Computed values

one H2 molecule on free-standing graphene with a 16-atom hole (four rings, fused as in pyrene) whose 10 rim atoms are replaced by O, in its physisorption well by r2SCAN+rVV10 -> largest atomic shift in the 2D host lattice 0.01 angstrom, net spin moment 0.00 Bohr magnetons